Calculated properties

Crystal  Space group  System  Method  Remark  Result
yttrium-doped wurtzite Al0.75Sc0.25N (8.33% of cation sites)  -  (0001) thin film, in-plane biaxial strain -3%, one Al32Sc12Y4N48 quasirandom supercell, homogeneous ferroelectric switching along the path through the planar h-BN-like configuration  DFT-LDA  not checked against measurements  reaction energy of polarization switching, E_final − E_initial, without dopant rearrangement 13.4 meV per formula unit
acac-covered Ru(0001)  -  1.02 nm² cell, acac: acetylacetonate  rev-vdW-DF2  not checked against measurements; a forced packing, past saturation  mean formation energy per adsorbate at 5.9 per nm², referenced to CH4(g), H2O(g) and H2(g) 5.41 eV
layered hexagonal (held flat) Al0.75Sc0.25N with Be on 18.8% of the cation sites and compensating vacancies on 6.25% of the N sites  -  stress-free, one quasi-random Al27Sc12Be9N45 cell  HSE06 on r2SCAN+rVV10 geometries  not checked against measurements  energy relative to the wurtzite phase 82.3 meV per formula unit
α-cristobalite SiO2(101) slab with single (Q3) silanols at a coverage of 4.9 nm⁻²  -  O atom (in a molecule with no bond to the surface; bonded to H and C; accepting an H bond from O, donating an H bond to O) of intact adsorbed acetylacetone (enol), surface coverage 0.61 nm⁻²  HSE06 ΔSCF on r2SCAN+rVV10 geometries  its lab check passed, but had no case like this  O 1s core ionization energy (relative to the vacuum level of the surface with no adsorbate, calibrated using one experimental peak) 539.20 eV; O 1s relative binding energy (substrate line set to zero) 1.25 eV
gaseous PdI  -  name: palladium monoiodide  binary-encounter-Bethe (BEB) theory on Hartree-Fock orbitals with an ωB97M-V threshold  not checked against measurements; its ionization threshold is unsure; Hartree-Fock's electronic state may differ from DFT's  electron-impact TICS at 10 eV 0.775 Å²; electron-impact TICS at 12 eV 2.15 Å²; electron-impact TICS at 15 eV 4.09 Å²; electron-impact TICS at 20 eV 6.74 Å²; electron-impact TICS at 30 eV 9.65 Å²; electron-impact TICS at 50 eV 11.3 Å²
adlayer of Cp on N-terminated ε-TaN(10-11)  -  in-plane cell area 1.96 nm²  RPBE//rev-vdW-DF2  not checked against measurements  E_form per adsorbate (mean, 0.5 nm⁻², reference states CH4(g), H2(g)) 5.65 eV; E_form per adsorbate (mean, 1.0 nm⁻², reference states CH4(g), H2(g)) 5.58 eV; E_form per adsorbate (mean, 1.5 nm⁻², reference states CH4(g), H2(g)) 5.67 eV; E_form per adsorbate (mean, 2.0 nm⁻², reference states CH4(g), H2(g)) 5.70 eV; E_form per adsorbate (mean, 2.6 nm⁻², reference states CH4(g), H2(g)) 5.82 eV; E_form per adsorbate (mean, 3.1 nm⁻², reference states CH4(g), H2(g)) 5.92 eV
Si  Fd-3m  in tension along [210], other stresses relaxed  r2SCAN meta-GGA  -  shortest interatomic distance d(Si–Si) at the highest stress for pairs that were neighbours before straining 2.36 angstrom; d_max(Si–Si) at peak stress over the neighbour pairs of the undeformed lattice 2.57 angstrom
CoI2 on the mixed cobalt/silicon-terminated CoSi (100) surface  -  -  optB88-vdW//rev-vdW-DF2  the same calculation in rev-vdW-DF2 missed its lab check on binding energies  Gibbs free energy change on adsorption (harmonic) at 200 °C and 10 Pa -2.92 eV; Gibbs free energy change on adsorption (harmonic) at 300 °C and 10 Pa -2.64 eV; Gibbs free energy change on adsorption (harmonic) at 400 °C and 10 Pa -2.35 eV
one yttrium atom on an unsupported 1H-MoTe2 monolayer with a pair of tellurium vacancies stacked directly above one another in the two faces  -  -  HSE06+rVV10 on r2SCAN+rVV10 geometries  the same calculation in r2SCAN+rVV10 missed its lab check  binding energy at the most stable site, relative to the free atom (positive = bound) 6.25 eV; penetration transition-state energy vs. free atom -4.89 eV; energy of the most strongly bound site measured from the adatom state on the pristine sheet -4.24 eV; transition-state energy of through-layer migration, adatom on the pristine layer as reference -2.87 eV
pristine InP(110) surface  -  reaction MoO2Cl2 → MoO2Cl* + Cl* (dissociative adsorption), A = 1.47 nm² per surface cell  r2SCAN+rVV10  -  Bader net atomic charge on the reacting In atom, transition state 1.08 e; Bader net atomic charge on the reacting P atom, transition state -0.91 e; Bader net atomic charge on the reacting Mo atom, transition state 2.25 e; Bader net atomic charge on the reacting Cl atom, transition state -0.64 e
3C-silicon carbide  -  silicon-site gadolinium (Gd_Si), net charge -1 per defect, number density 1 x 10^20/cm^3, scattering by free charge carriers excluded  PBEsol (partly with r2SCAN force constants) + T-matrix and Boltzmann transport  the same calculation in r2SCAN missed its lab check on dopants that give free carriers; the defect's scattering is probably a little low; from a small supercell, whose images affect the defect strongly  lattice thermal conductivity at 300 K with defect scattering from force-constant changes only 227 W/m-K
polar o-phase (Pca21) Hf0.5Zr0.5O2 (100) film with 4 layers of metal ions and vacuum on both sides  -  polar direction c, Hf/Zr/Hf/Zr plane sequence, each surface loses 2 O per 26 Å² cell and gains 2 F per O lost  r2SCAN+rVV10  not checked against measurements  effective co-ordination number of cation layer 1, counting inwards from the face with positive bound polarisation charge 6.6; effective co-ordination number of cation layer 2, counting inwards from the face with positive bound polarisation charge 6.9; effective co-ordination number of cation layer 3, counting inwards from the face with positive bound polarisation charge 6.8; effective co-ordination number of cation layer 4, counting inwards from the face with positive bound polarisation charge 6.5
La-for-Si substitution in the Ru(0001)/a-SiO2/Ru(0001) stack (excess O: 1.1 nm⁻²)  -  site 2.8 Å from the electrode's outer plane (interface 1), 4 O neighbours, 10.5×10¹³ /cm²  LAK  one site in one model; includes another atom's leaving its site; not checked against measurements  formation energy at the electrode's Fermi level (against double hcp La and Si) -1.77 eV
the reaction acac* + N2H4* → Hacac* + NH2NH* on Mo(110)  -  Hacac: acetylacetone (enol), acac: acetylacetonate  rev-vdW-DF2  this method missed its lab check; a lower minimum lies just before the saddle  Ea relative to separately adsorbed reactants 0.78 eV
unsupported 5-cation-layer HfO2 (101) slab cleaved from the tetragonal P42/nmc phase  -  ε∥ = -1.5% (biaxial), both faces clean, (hkl) in the 3.6 × 3.6 × 5.2 Å setting  r2SCAN+rVV10  the same calculation in HSE06 missed its lab check; the k-mesh can miss a band edge  average bulk-referenced IP of the two surfaces 7.76 eV
hydroxylated (-111)-oriented monoclinic ZrO2 surface with 4.5 × 10¹⁴ bridging OH/cm²  -  band of the symmetric Mo-O stretch of O bonded to Mo and Zr (mixed with the skeletal bend at Zr bonded to seven O; one mode per cell) at the reacting site after the step O-H* + MoO2Cl2 → O-MoO2Cl* + HCl, in-plane cell area of 1.3 nm²  DFT (PBEsol)  the product may have lower forms  mean length of the bonds involved in the stretch 1.759 angstrom
BuNH2 adsorbed on β-Si3N4(0001) with 6.0 NH2 and 6.0 NH per nm²  -  molecularly adsorbed at 0.67 per nm²  ωB97M-V//r2SCAN+rVV10  not checked against measurements  E_slab+ads − E_slab − E_ads,free -0.54 eV
antiphase boundary on (0 0 1) with displacement vector 1/2[1 0 0] in fluorite NiSi2  -  -  r2SCAN + Landauer transport  this method missed its lab check on pure metals' clean boundaries  area-specific resistance 0.689 fΩ m²; ⟨R⟩, average electron reflection probability 26.0 %; Landauer–Büttiker conductance per unit area 0.3772 ×10¹⁵ S/m²
reaction NiCp2(g) + SiH4(g) → NiSi(s) + 2 CpH(g) + H2(g)  -  -  ωB97M(2) with measured sublimation enthalpies and rev-vdW-DF2's formation energy of the solid  the same calculation in ωB97M-V missed its lab check  reaction enthalpy ΔH at T = 298 K -1.02 eV
Br⁻ production by DEA to gas-phase ReBr5 with ReBr4 as the neutral fragment  -  -  ωB97M-V//ωB97X-D3(BJ)  not checked against measurements  reaction threshold energy from thermochemistry at 0 K -1.41 eV
the gas-phase dissociative electron attachment e⁻ + CH2FCHF2 → CH2FCF2⁻ (as loosely held pieces) + H  -  parent molecule: 1,1,2-trifluoroethane  ωB97M-V//ωB97X-D3(BJ)  not checked against measurements  reaction threshold energy from thermochemistry at 0 K 2.08 eV
gas-phase dissociative electron attachment e⁻ + MoCl4(OEt) → MoCl4⁻ + OEt  -  -  B2GP-PLYP-D3(BJ)//ωB97X-D3(BJ)  not checked against measurements; a structure keeps a stray imaginary mode  reaction threshold energy from thermochemistry at 0 K -0.11 eV
C segregant at the O-terminated Cu(111)/SiO2(0001) coincidence interface (SiO2 as α-quartz)  -  site of lowest segregation energy, one solute atom per 0.66 nm², near-coincidence match of 4:1 surface cells, in-plane rotation 0°, misfit accommodated by straining SiO2 2.8% and 2.8%  r2SCAN meta-GGA  an idealized interface, with no sites tried inside the SiO2; a lower, rearranged form isn't counted  shortest C-Cu distance from the solute 1.89 angstrom; Bader charge of solute C -0.94 e; C solute Voronoi volume 8.3 Å³
Ge(001)-(2×1)-H surface with the in-plane lattice strained +1.5% from its unstrained value  -  reaction H* + H* → H2(g) (recombinative desorption) at neighbouring atoms of two dimers in one row (Ge-H and Ge-H), A = 2.64 nm² per surface cell  transition-state theory on HSE06-D3(BJ)//r2SCAN+rVV10 with a ωB97M-V cluster correction  r2SCAN+rVV10 missed its lab check on barriers  log10(k/s⁻¹) at 300 °C -5.8; log10(k/s⁻¹) at 400 °C -3.0; log10(k/s⁻¹) at 500 °C -0.9